Relaxed structures from a DFT study of a Si dangling bond (backed by two Si and one Ge) near the interface of HfO2/SiO2 on Si0.75Ge0.25(001) strained to Si

They can include metastable forms and reference structures, such as a clean host or a free molecule. Learned potentials proposed many of the starting structures, and made any amorphous part.

A reaction's end (Ge22H6Hf33O131Si100), relaxed in r2SCAN:
292
Lattice="10.8885 0 0 0 10.8885 0 1.0626 -0.3853 38.1647" pbc="T T T"
O 2.844 2.736 0.077
O 8.313 8.106 0.129
Si 4.046 3.837 0.228
Si 9.473 9.247 0.208
Si 1.591 1.724 0.325
Si 1.995 7.033 0.295
Si 4.07 9.361 0.284
Si 7.203 6.956 0.405
Si 7.498 1.777 0.487
Si 9.139 3.543 0.488
Ge 2.823 0.028 1.54
Si 0.241 8.11 1.502
Si 8.507 0.023 1.637
Si 5.673 2.744 1.611
Si 3.063 5.477 1.639
Ge 5.585 8.15 1.634
Ge 8.299 5.36 1.734
Ge 0.064 2.723 1.765
Si 4.292 1.342 2.939
Ge 1.555 4.177 2.997
Si 9.807 6.757 2.963
Si 1.519 9.49 2.971
Ge 7.018 9.58 2.972
Si 6.914 4.058 3.136
Si 4.332 6.772 3.11
Si 9.763 1.26 3.175
Ge 8.4 8.124 4.349
Si 5.61 0.003 4.374
Ge 2.928 2.7 4.358
Si 8.343 2.677 4.429
Si 0.199 5.47 4.434
Si 2.908 8.163 4.37
Si 5.646 5.436 4.515
Si 0.254 10.807 4.47
Si 1.586 1.329 5.803
Si 6.975 1.326 5.754
Si 4.256 4.066 5.786
Si 9.734 4.057 5.779
Si 1.565 6.813 5.756
Si 7.039 6.792 5.823
Si 4.284 9.507 5.768
Si 9.739 9.481 5.776
Ge 8.355 -0.038 7.141
Ge 5.605 2.669 7.142
Si 2.963 -0.001 7.163
Si 0.207 2.691 7.161
Ge 2.904 5.44 7.165
Si 8.406 5.43 7.168
Ge 11.066 8.105 7.169
Si 5.653 8.151 7.167
Si 9.738 1.326 8.532
Ge 6.998 4.068 8.53
Ge 1.569 9.522 8.538
Si 4.289 1.322 8.588
Si 1.543 4.058 8.552
Si 4.316 6.773 8.552
Si 9.721 6.754 8.598
Si 7.005 9.491 8.562
Si 5.686 -0.021 9.938
Si 11.043 -0.046 9.914
Si 2.943 2.738 9.907
Ge 8.35 2.653 9.949
Si 5.631 5.402 9.938
Si 11.092 5.4 9.948
Si 8.355 8.135 9.94
Ge 2.959 8.134 9.957
Si 1.558 1.338 11.152
Si 9.699 4.062 11.282
Si 1.559 6.759 11.323
Si 6.986 6.76 11.274
Si 4.367 9.515 11.297
Si 9.693 9.497 11.345
Si 6.996 1.294 11.402
Si 4.314 4.045 11.361
Ge 2.979 0.071 12.546
Ge 11.037 2.598 12.548
Ge 8.338 5.422 12.696
Si 2.974 5.469 12.685
Ge 5.669 8.103 12.725
Si 11.088 8.133 12.674
Si 8.336 -0.076 12.795
Si 5.657 2.663 12.792
Ge 1.56 4.011 13.862
Si 1.629 9.547 13.871
Si 9.75 1.271 14.09
Si 9.751 6.796 14.081
Si 4.304 1.272 14.16
Si 6.993 4.049 14.167
Si 4.223 6.829 14.178
Ge 7.033 9.431 14.3
Si 10.942 5.167 15.229
Si 0.545 0.137 15.303
Si 2.631 2.477 15.251
Si 3.224 8.679 15.331
Si 8.719 2.941 15.353
Si 5.844 5.698 15.444
Si 5.051 10.259 15.373
Si 8.252 7.778 15.62
O 1.57 1.333 15.756
O 9.84 4.066 15.808
O 7.057 6.702 15.893
H 0.822 5.771 16.339
O 2.954 3.365 16.57
O 8.206 2.23 16.736
O 11.18 10.21 16.711
O 2.463 8.607 16.826
H 5.354 10.385 16.819
O 5.119 5.332 16.859
O 8.892 8.045 17.118
O 5.104 1.801 17.402
Si 1.272 9.334 17.681
H 5.834 1.335 17.825
H 4.321 1.459 17.852
Si 2.629 3.403 18.143
Si 7.982 2.8 18.233
O 6.761 3.838 18.194
O 10.029 5.897 18.185
Si 5.379 4.677 18.302
O 1.154 4.059 18.357
Si 9.774 7.49 18.37
O 11.209 8.238 18.4
O 2.661 1.885 18.71
O 9.401 3.402 18.751
O 3.917 4.145 18.811
O 1.962 10.254 18.829
Si 10.577 4.536 18.891
O 7.428 1.58 19.138
O 5.83 5.705 19.486
Si 2.045 0.748 19.677
O 8.983 7.749 19.795
O 11.442 1.279 20.041
O 6.629 10.141 20.126
Si 7.513 0.6 20.418
O 10.756 4.851 20.453
O 9.106 0.296 20.584
O 2.921 0.588 21.02
Si 6.359 5.26 20.957
Si 10.37 1.065 21.207
O 7.815 4.601 21.188
Si 9.178 8.023 21.387
Hf 5.983 8.847 21.458
O 5.288 4.201 21.606
O 6.373 6.716 21.696
O 10.357 8.981 21.731
O 7.063 1.257 21.813
O 3.241 5.785 21.82
O 10.014 2.455 22.039
Hf 9.679 4.502 22.001
O 4.141 8.261 22.052
O 7.84 8.63 22.202
O 2.853 3.164 22.312
Si 3.883 4.394 22.347
O 9.297 6.625 22.263
O 1.541 7.728 22.303
O 11.013 0.309 22.491
Si 3.003 7.211 22.528
O 5.377 10.311 22.732
Hf 3.138 1.06 22.937
O 11.268 4.835 23.314
Hf 0.677 9.259 23.276
O 2.566 9.986 23.44
Hf 7.558 6.678 23.509
Hf 6.567 0.877 23.701
O 4.888 1.981 23.746
O 1.576 1.84 23.874
O 3.823 4.626 24.006
O 6.456 5.04 23.98
Hf 10.42 1.565 24.112
O 8.84 4.894 24.108
O 8.396 2.014 24.161
O 3.329 7.231 24.204
O 5.861 7.645 24.225
Hf 1.831 3.853 24.328
Hf 4.421 9.22 24.283
O 11.449 7.853 24.812
Hf 10.413 6.06 24.891
O 10.621 10.628 24.889
O 8.717 7.484 24.958
O 6.208 10.171 25.047
Hf 5.022 5.944 25.146
O 3.702 0.353 25.214
Hf 7.485 3.633 25.174
O 10.989 3.087 25.415
O 1.363 5.502 25.624
O 6.569 1.693 25.704
Hf 4.526 2.214 25.882
O 2.702 3.028 26.05
O 5.57 4.029 26.085
Hf 2.14 7.336 26.166
O 3.7 8.791 26.186
O 6.69 6.28 26.484
O 3.741 6.041 26.666
O 8.589 9.786 26.686
O 9.775 6.009 26.767
Hf 6.802 -0.234 26.917
Hf 10.508 10.437 26.944
O 1.444 0.789 27.003
Hf 8.283 7.6 26.951
O 1.264 9.132 27.027
O 7.982 3.769 27.066
Hf 3.006 10.487 27.066
O 9.912 1.467 27.19
Hf 0.924 2.727 27.311
O 4.681 0.897 27.508
O 6.481 8.824 27.713
Hf 6.495 4.925 28.053
O 1.928 6.915 28.228
O 9.955 7.952 28.186
O 7.255 1.142 28.347
O 10.377 3.923 28.358
Hf 8.864 2.505 28.537
O 2.229 3.798 28.472
O 4.892 3.671 28.606
Hf 3.36 5.482 28.648
O 8.008 6.178 28.71
Hf 9.94 5.862 28.91
O 5.207 6.393 29.003
O 2.755 9.729 29.025
O 10.607 10.343 29.027
Hf 0.816 8.519 29.136
Hf 5.586 1.888 29.36
O 0.91 1.875 29.501
Hf 5.751 8.332 29.546
O 7.284 3.475 29.562
O 5.399 10.486 29.813
O 3.716 1.51 30.048
O 11.056 6.939 30.271
O 9.264 1.884 30.429
Hf 2.345 2.972 30.352
O 2.891 5.115 30.534
O 7.366 8.198 30.523
Hf 10.886 0.494 30.74
Hf 3.597 10.365 30.677
O 9.523 4.667 30.893
O 4.389 8.471 31.044
O 0.898 9.363 31.044
O 5.838 2.504 31.393
Hf 7.915 3.242 31.553
O 1.934 0.855 31.752
O 1.041 3.687 31.805
Si 10.561 4.5 32.111
Si 7.694 8.401 32.092
O 3.489 3.379 32.222
O 7.057 4.927 32.224
Hf 11.147 7.867 32.299
O 9.866 0.091 32.427
O 2.376 7.21 32.415
O 9.155 7.841 32.359
O 7.445 9.95 32.456
Hf 2.497 5.181 32.611
Si 4.817 2.598 32.668
O 7.79 1.702 32.783
O 11.217 5.81 32.778
O 6.483 7.588 32.911
O 3.194 9.833 32.853
O 4.246 1.112 33.031
Si 8.392 0.241 33.07
Si 2.732 0.471 33.141
O 4.707 5.94 33.089
Hf 4.035 7.947 33.118
O 9.741 3.577 33.206
Si 6.356 5.935 33.24
O 5.424 3.312 34.003
O 11.179 8.712 34.093
O 1.906 0.772 34.457
O 2.425 5.174 34.571
O 8.248 0.048 34.692
O 7.166 5.829 34.654
Si 9.962 3.419 34.87
O 3.398 7.588 34.973
O 11.491 2.873 35.206
O 8.772 2.488 35.408
O 9.62 4.898 35.411
O 9.241 7.452 35.395
O 3.471 2.529 35.477
Si 5.099 2.781 35.529
Si 10.741 8.118 35.522
Si 1.939 1.95 35.582
Si 8.471 6.043 35.611
Si 2.423 6.422 35.597
Si 7.789 1.22 35.706
O 6.177 1.546 35.654
O 11.803 6.951 35.874
O 5.436 3.766 36.786
O 10.804 9.185 36.776
O 1.845 1.251 37.041
O 2.83 5.838 37.062
O 7.858 5.956 37.112
O 8.111 0.747 37.207
H 5.788 9.548 37.243
H 10.698 3.595 37.334
O 4.019 7.878 37.971

A reaction's end (Ge22H6Hf33O131Si100), relaxed in r2SCAN:
292
Lattice="10.8885 0 0 0 10.8885 0 1.0626 -0.3853 38.1647" pbc="T T T"
O 2.844 2.765 0.082
O 8.313 8.135 0.129
Si 4.05 3.862 0.224
Si 9.478 9.271 0.201
Si 1.595 1.749 0.33
Si 2.001 7.059 0.294
Si 4.072 9.39 0.282
Si 7.206 6.981 0.403
Si 7.504 1.802 0.489
Si 9.145 3.572 0.487
Ge 2.829 0.057 1.544
Si 0.246 8.139 1.5
Si 8.517 0.051 1.637
Si 5.679 2.775 1.61
Si 3.072 5.507 1.639
Ge 5.59 8.181 1.632
Ge 8.305 5.39 1.734
Ge 0.069 2.754 1.767
Si 4.297 1.376 2.94
Ge 1.56 4.211 2.998
Si 9.811 6.79 2.963
Si 1.522 9.521 2.972
Ge 7.023 9.614 2.971
Si 6.918 4.091 3.136
Si 4.337 6.806 3.111
Si 9.768 1.293 3.177
Ge 8.405 8.16 4.349
Si 5.617 0.042 4.376
Ge 2.934 2.737 4.359
Si 8.348 2.713 4.429
Si 0.205 5.508 4.436
Si 2.914 8.199 4.372
Si 0.261 -0.046 4.471
Si 5.653 5.473 4.515
Si 1.591 1.367 5.805
Si 6.98 1.368 5.758
Si 4.261 4.105 5.787
Si 9.737 4.095 5.781
Si 7.044 6.83 5.825
Si 1.569 6.853 5.759
Si 4.288 9.548 5.77
Si 9.744 9.519 5.777
Ge 8.361 0.003 7.141
Ge 5.614 2.719 7.148
Si 2.969 0.042 7.167
Si 0.212 2.731 7.161
Ge 2.909 5.481 7.166
Si 8.412 5.472 7.172
Ge 11.071 8.147 7.174
Si 5.66 8.194 7.168
Si 9.743 1.369 8.532
Ge 7.002 4.121 8.545
Si 4.32 6.819 8.55
Ge 1.573 9.566 8.544
Si 4.296 1.369 8.589
Si 1.546 4.102 8.553
Si 9.725 6.797 8.602
Si 7.011 9.535 8.565
Si 5.693 0.027 9.937
Si 11.046 0.001 9.918
Si 2.952 2.789 9.906
Si 8.363 8.183 9.947
Ge 8.36 2.698 9.953
Si 11.097 5.445 9.953
Si 5.636 5.47 9.952
Ge 2.964 8.174 9.96
Si 1.563 1.391 11.146
Si 9.703 4.111 11.289
Si 1.563 6.803 11.33
Si 6.986 6.833 11.299
Si 4.374 9.562 11.293
Si 7.003 1.34 11.402
Si 4.313 4.11 11.361
Si 9.7 9.54 11.355
Ge 2.97 0.101 12.529
Ge 11.058 2.655 12.551
Si 2.976 5.526 12.706
Ge 8.336 5.473 12.7
Si 11.097 8.174 12.687
Si 8.338 -0.032 12.801
Si 5.66 2.725 12.769
Ge 5.676 8.195 12.761
Ge 1.567 4.062 13.892
Si 1.647 9.584 13.885
Si 4.308 1.32 14.105
Si 9.772 1.309 14.068
Si 9.75 6.838 14.087
Si 6.984 4.097 14.165
Si 4.232 6.901 14.191
Ge 7.04 9.525 14.363
Si 2.645 2.492 15.239
Si 10.923 5.198 15.242
Si 0.548 0.167 15.307
Si 8.712 2.959 15.319
Si 3.251 8.752 15.365
Si 5.838 5.753 15.452
Si 5.06 10.394 15.454
Si 8.256 7.824 15.627
O 1.57 1.367 15.749
O 9.817 4.088 15.808
O 7.062 6.744 15.892
H 0.799 5.807 16.35
O 3.059 3.305 16.583
O 8.167 2.181 16.657
O 11.185 10.237 16.714
O 2.471 8.637 16.84
O 5.111 5.41 16.876
O 8.897 8.069 17.126
O 5.22 10.706 17.069
H 5.967 0.326 17.403
Si 1.27 9.354 17.691
O 6.466 3.537 18.032
Si 2.588 3.37 18.128
Si 7.86 2.718 18.154
O 1.063 3.966 18.244
O 10.025 5.899 18.164
Si 5.307 4.639 18.273
Si 9.781 7.489 18.365
O 11.214 8.238 18.387
O 2.685 1.892 18.745
O 9.222 3.458 18.657
O 3.821 4.213 18.797
Si 10.5 4.483 18.817
O 1.945 10.255 18.853
O 7.432 1.481 19.087
H 5.085 8.516 19.238
O 5.947 5.551 19.45
H 4.967 7.814 19.494
Si 2.069 0.75 19.689
O 8.993 7.733 19.79
O 0.573 1.289 20.059
O 6.682 10.097 20.139
Si 7.533 0.569 20.415
O 10.716 4.729 20.388
O 9.128 0.291 20.594
O 2.932 0.558 21.036
Si 6.371 5.167 20.971
Si 10.396 1.045 21.222
O 7.817 4.516 21.241
Si 9.169 7.986 21.387
Hf 5.965 8.786 21.413
O 5.263 4.135 21.59
O 6.348 6.643 21.668
O 7.063 1.249 21.793
O 3.246 5.753 21.822
O 10.331 8.954 21.762
Hf 9.704 4.464 21.999
O 10.033 2.422 22.074
O 4.139 8.226 22.115
O 9.297 6.575 22.238
O 7.813 8.556 22.189
O 2.825 3.134 22.321
Si 3.869 4.351 22.349
O 1.534 7.69 22.306
O 11.041 0.278 22.497
Si 2.991 7.168 22.55
O 5.389 10.266 22.707
Hf 3.127 1.022 22.951
O 11.281 4.819 23.308
Hf 0.675 9.225 23.288
Hf 7.554 6.629 23.492
O 2.563 9.948 23.452
Hf 6.559 0.842 23.675
O 4.884 1.947 23.731
O 1.575 1.808 23.902
O 3.824 4.582 24.008
O 6.454 4.993 23.976
Hf 10.42 1.529 24.126
O 8.845 4.853 24.107
O 8.395 1.967 24.162
O 3.317 7.176 24.221
O 5.863 7.59 24.225
Hf 1.827 3.82 24.337
Hf 4.434 9.172 24.26
O 11.445 7.815 24.819
Hf 10.41 6.023 24.897
O 8.709 7.439 24.946
O 10.619 10.585 24.891
O 6.205 10.135 25.032
O 3.7 0.332 25.208
Hf 7.488 3.591 25.169
Hf 5.022 5.901 25.15
O 10.98 3.066 25.419
O 1.359 5.467 25.636
O 6.562 1.656 25.691
Hf 4.524 2.183 25.873
O 2.701 3.001 26.061
O 5.573 3.994 26.089
Hf 2.142 7.304 26.168
O 3.698 8.763 26.171
O 6.686 6.25 26.488
O 3.744 6.008 26.673
O 8.586 9.753 26.676
O 9.766 5.979 26.77
Hf 6.801 -0.26 26.9
Hf 8.279 7.57 26.942
Hf 10.505 10.402 26.947
O 1.439 0.76 27.002
O 1.264 9.104 27.025
O 7.98 3.737 27.062
Hf 3.005 10.458 27.05
O 9.908 1.435 27.184
Hf 0.925 2.7 27.316
O 4.676 0.873 27.504
O 6.474 8.803 27.709
Hf 6.496 4.897 28.054
O 1.933 6.891 28.233
O 9.958 7.93 28.177
O 7.249 1.114 28.338
O 10.372 3.896 28.359
Hf 8.861 2.475 28.53
O 2.225 3.778 28.48
O 4.89 3.652 28.616
Hf 3.365 5.458 28.654
O 8.007 6.155 28.713
Hf 9.939 5.838 28.909
O 5.211 6.373 29.008
O 2.758 9.706 29.016
O 10.605 10.319 29.03
Hf 0.82 8.495 29.133
Hf 5.583 1.859 29.358
O 0.911 1.851 29.503
Hf 5.751 8.315 29.543
O 7.286 3.448 29.559
O 5.394 10.47 29.817
O 3.714 1.49 30.051
O 11.052 6.922 30.271
O 9.262 1.86 30.427
Hf 2.344 2.953 30.358
O 2.89 5.096 30.541
O 7.369 8.196 30.52
Hf 10.886 0.474 30.74
Hf 3.588 10.345 30.672
O 9.524 4.648 30.893
O 4.387 8.453 31.042
O 0.911 9.345 31.041
O 5.839 2.484 31.393
Hf 7.916 3.225 31.549
O 1.934 0.841 31.757
O 1.042 3.67 31.811
Si 10.563 4.486 32.112
Si 7.697 8.39 32.09
O 3.49 3.363 32.227
O 7.059 4.91 32.224
Hf 11.151 7.852 32.295
O 9.869 0.076 32.432
O 2.379 7.195 32.416
O 9.158 7.828 32.356
O 7.448 9.936 32.468
Hf 2.5 5.166 32.616
Si 4.82 2.583 32.669
O 7.795 1.689 32.786
O 11.22 5.797 32.778
O 6.486 7.574 32.903
O 3.197 9.82 32.854
O 4.249 1.1 33.041
Si 8.396 0.229 33.077
Si 2.735 0.459 33.145
O 4.71 5.926 33.094
Hf 4.04 7.935 33.112
O 9.741 3.569 33.211
Si 6.36 5.921 33.239
O 5.43 3.303 34.001
O 11.186 8.706 34.087
O 1.912 0.766 34.464
O 2.425 5.173 34.579
O 8.252 0.046 34.702
O 7.173 5.824 34.652
Si 9.965 3.418 34.873
O 3.403 7.588 34.971
O 11.493 2.87 35.209
O 8.774 2.49 35.414
O 9.625 4.898 35.414
O 9.247 7.454 35.394
O 3.475 2.529 35.48
Si 5.103 2.782 35.529
Si 10.747 8.122 35.518
Si 1.943 1.948 35.583
Si 8.476 6.045 35.61
Si 2.427 6.426 35.598
Si 7.793 1.221 35.711
O 6.18 1.547 35.664
O 11.808 6.957 35.88
O 5.44 3.777 36.78
O 10.808 9.197 36.767
O 1.85 1.26 37.048
O 2.839 5.855 37.068
O 7.864 5.971 37.113
O 8.116 0.757 37.215
H 5.788 9.578 37.241
H 10.708 3.623 37.336
O 4.02 7.907 37.97

A reaction's end (Ge22H6Hf33O131Si100), relaxed in r2SCAN:
292
Lattice="10.8885 0 0 0 10.8885 0 1.0626 -0.3853 38.1647" pbc="T T T"
O 2.829 2.761 0.076
O 8.297 8.132 0.124
Si 4.035 3.857 0.224
Si 9.463 9.266 0.201
Si 1.58 1.744 0.324
Si 1.984 7.051 0.292
Si 4.053 9.383 0.277
Si 7.191 6.976 0.399
Si 7.489 1.797 0.485
Si 9.127 3.566 0.484
Ge 2.809 0.05 1.538
Si 0.228 8.13 1.498
Si 8.498 0.045 1.633
Si 5.661 2.766 1.606
Si 3.053 5.499 1.637
Ge 5.571 8.173 1.626
Ge 8.286 5.383 1.731
Ge 0.051 2.747 1.761
Si 4.276 1.367 2.934
Ge 1.54 4.204 2.994
Si 9.791 6.782 2.958
Si 1.502 9.515 2.966
Ge 7.001 9.606 2.966
Si 6.898 4.084 3.131
Si 4.317 6.8 3.107
Si 9.748 1.287 3.172
Ge 8.382 8.15 4.343
Si 5.592 0.032 4.369
Ge 2.913 2.727 4.353
Si 8.325 2.705 4.425
Si 0.182 5.498 4.431
Si 2.892 8.191 4.366
Si 5.63 5.464 4.51
Si 0.238 10.834 4.466
Si 6.953 1.358 5.75
Si 1.568 1.358 5.798
Si 4.237 4.095 5.78
Si 9.713 4.088 5.776
Si 1.545 6.845 5.751
Si 7.021 6.821 5.819
Si 4.264 9.54 5.764
Si 9.719 9.509 5.77
Ge 8.331 -0.01 7.131
Ge 5.588 2.707 7.141
Si 2.943 0.032 7.162
Si 11.075 2.721 7.154
Ge 2.881 5.469 7.156
Si 8.386 5.462 7.167
Ge 11.045 8.136 7.166
Si 5.635 8.184 7.16
Si 9.711 1.357 8.517
Si 1.518 4.093 8.546
Ge 6.977 4.107 8.537
Si 4.293 6.807 8.535
Ge 1.544 9.557 8.537
Si 4.268 1.361 8.584
Si 9.699 6.788 8.597
Si 6.983 9.524 8.559
Si 5.664 0.017 9.931
Si 11.007 -0.009 9.904
Ge 8.335 2.683 9.944
Si 2.919 2.779 9.901
Si 11.067 5.432 9.948
Si 5.605 5.454 9.936
Ge 2.936 8.16 9.943
Si 8.333 8.17 9.943
Si 1.516 1.384 11.133
Si 9.675 4.092 11.286
Si 1.536 6.793 11.318
Si 6.954 6.811 11.283
Si 4.342 9.544 11.276
Si 6.979 1.329 11.395
Si 4.283 4.101 11.353
Si 9.667 9.534 11.35
Ge 2.919 0.082 12.495
Ge 11.028 2.645 12.562
Ge 8.298 5.448 12.688
Si 2.945 5.518 12.697
Ge 5.656 8.182 12.737
Si 11.068 8.165 12.67
Si 8.307 -0.039 12.806
Si 5.635 2.716 12.757
Ge 1.543 4.058 13.899
Si 1.607 9.581 13.878
Si 4.255 1.305 14.051
Si 9.737 1.302 14.087
Si 9.715 6.824 14.052
Si 6.947 4.083 14.174
Si 4.203 6.9 14.168
Ge 7.012 9.493 14.353
Si 2.633 2.483 15.23
Si 10.89 5.205 15.231
Si 0.526 0.165 15.316
Si 8.684 2.962 15.341
Si 3.227 8.752 15.345
Si 5.801 5.759 15.441
Si 5.018 10.394 15.375
Si 8.244 7.803 15.615
O 1.55 1.37 15.748
O 9.785 4.1 15.811
O 7.027 6.746 15.87
H 0.761 5.825 16.337
O 3.105 3.262 16.578
O 8.174 2.206 16.718
O 11.193 10.238 16.726
H 5.191 -0.033 16.783
O 2.472 8.64 16.832
O 5.075 5.441 16.873
H 7.855 0.361 17.056
O 8.962 7.896 17.082
O 7.911 10.316 17.291
Si 1.278 9.354 17.695
O 6.563 3.685 18.04
H 7.238 10.187 17.968
Si 2.651 3.338 18.127
Si 7.893 2.788 18.213
O 10.121 5.869 18.23
O 1.132 3.935 18.257
Si 5.33 4.706 18.278
Si 9.824 7.452 18.369
O 11.233 8.242 18.404
O 9.301 3.442 18.698
O 2.744 1.862 18.752
O 3.877 4.184 18.8
Si 10.587 4.454 18.859
O 1.967 10.249 18.859
O 7.395 1.617 19.193
O 5.916 5.645 19.463
Si 2.094 0.74 19.699
O 9.007 7.721 19.782
O 0.605 1.298 20.067
O 6.675 10.121 20.12
Si 7.545 0.595 20.428
O 10.807 4.689 20.432
O 9.143 0.305 20.557
Si 6.392 5.223 20.959
O 2.952 0.553 21.052
Si 10.405 1.053 21.21
O 7.844 4.562 21.197
Si 9.205 7.995 21.372
Hf 6.01 8.83 21.462
O 5.304 4.176 21.594
O 6.395 6.687 21.68
O 10.378 8.958 21.725
O 7.108 1.211 21.843
O 3.263 5.763 21.816
Hf 9.719 4.471 21.995
O 4.167 8.238 22.036
O 10.03 2.424 22.069
O 9.328 6.591 22.24
O 7.867 8.595 22.195
O 2.874 3.141 22.323
Si 3.903 4.372 22.347
O 1.565 7.707 22.296
O 11.034 0.282 22.493
Si 3.027 7.192 22.52
O 5.407 10.284 22.74
Hf 3.161 1.038 22.957
O 11.296 4.821 23.31
Hf 0.699 9.236 23.272
Hf 7.587 6.652 23.496
O 2.589 9.957 23.452
Hf 6.59 0.851 23.723
O 4.918 1.964 23.754
O 1.592 1.819 23.882
O 3.846 4.609 24.004
O 6.479 5.02 23.974
Hf 10.438 1.541 24.116
O 8.864 4.871 24.108
O 8.413 1.991 24.181
O 3.354 7.213 24.197
O 5.888 7.624 24.209
Hf 1.853 3.832 24.328
Hf 4.443 9.195 24.285
O 11.47 7.829 24.808
Hf 10.435 6.037 24.893
O 8.738 7.462 24.949
O 10.637 10.602 24.889
Hf 5.045 5.927 25.14
O 6.221 10.147 25.062
O 3.719 0.343 25.213
Hf 7.508 3.616 25.174
O 11.005 3.075 25.414
O 1.385 5.483 25.626
O 6.588 1.672 25.723
Hf 4.548 2.201 25.89
O 2.721 3.012 26.052
O 5.592 4.015 26.081
Hf 2.16 7.319 26.164
O 3.718 8.775 26.185
O 6.707 6.267 26.48
O 3.763 6.027 26.662
O 8.602 9.77 26.686
O 9.792 5.994 26.767
Hf 6.816 -0.25 26.93
Hf 8.299 7.586 26.945
Hf 10.522 10.42 26.943
O 1.457 0.775 27.001
O 1.28 9.117 27.023
O 7.999 3.757 27.066
Hf 3.019 10.473 27.06
O 9.925 1.453 27.188
Hf 0.938 2.714 27.31
O 4.694 0.879 27.512
O 6.496 8.805 27.717
Hf 6.511 4.912 28.049
O 1.946 6.902 28.224
O 9.972 7.941 28.18
O 7.27 1.126 28.359
O 10.392 3.911 28.358
Hf 8.879 2.493 28.537
O 2.243 3.784 28.471
O 4.907 3.654 28.596
Hf 3.375 5.467 28.645
O 8.023 6.168 28.706
Hf 9.955 5.85 28.909
O 5.222 6.377 29.004
O 2.768 9.718 29.021
O 10.62 10.331 29.027
Hf 0.832 8.508 29.133
Hf 5.599 1.876 29.363
O 0.922 1.862 29.5
Hf 5.761 8.317 29.547
O 7.297 3.465 29.56
O 5.409 10.474 29.814
O 3.728 1.501 30.05
O 11.07 6.931 30.269
O 9.278 1.878 30.43
Hf 2.353 2.962 30.353
O 2.904 5.105 30.531
O 7.377 8.19 30.523
Hf 10.897 0.484 30.739
Hf 3.606 10.356 30.674
O 9.532 4.663 30.888
O 4.396 8.461 31.043
O 0.913 9.355 31.042
O 5.845 2.501 31.393
Hf 7.925 3.238 31.551
O 1.943 0.85 31.752
O 1.048 3.683 31.802
Si 10.569 4.498 32.107
Si 7.703 8.394 32.092
O 3.494 3.372 32.223
O 7.064 4.923 32.22
Hf 11.156 7.862 32.297
O 9.874 0.084 32.428
O 2.383 7.206 32.413
O 9.164 7.833 32.357
O 7.454 9.943 32.458
Hf 2.506 5.177 32.609
Si 4.825 2.594 32.667
O 7.798 1.696 32.778
O 11.226 5.806 32.776
O 6.49 7.583 32.908
O 3.205 9.83 32.852
O 4.255 1.109 33.035
Si 8.4 0.236 33.071
Si 2.742 0.468 33.141
O 4.712 5.935 33.087
Hf 4.043 7.943 33.116
O 9.743 3.578 33.202
Si 6.362 5.929 33.237
O 5.43 3.314 34.001
O 11.185 8.714 34.088
O 1.912 0.772 34.455
O 2.428 5.176 34.57
O 8.251 0.05 34.693
O 7.17 5.826 34.651
Si 9.963 3.422 34.866
O 3.403 7.589 34.97
O 11.492 2.875 35.2
O 8.771 2.493 35.403
O 9.623 4.902 35.407
O 9.244 7.456 35.389
O 3.472 2.532 35.473
Si 5.099 2.786 35.527
Si 10.743 8.124 35.517
Si 1.94 1.953 35.577
Si 8.474 6.047 35.608
Si 2.424 6.426 35.594
Si 7.79 1.225 35.703
O 6.177 1.552 35.654
O 11.805 6.958 35.87
O 5.432 3.776 36.781
O 10.801 9.195 36.769
O 1.84 1.261 37.038
O 2.828 5.847 37.062
O 7.858 5.967 37.107
O 8.109 0.758 37.206
H 5.769 9.571 37.235
H 10.687 3.615 37.33
O 4.001 7.901 37.966
